DFT (PBEsol) run on (001)-oriented Hf2Pt3 surface (#139), 7.3 Å film finished: theoretical electronic band gap = 0.00 eV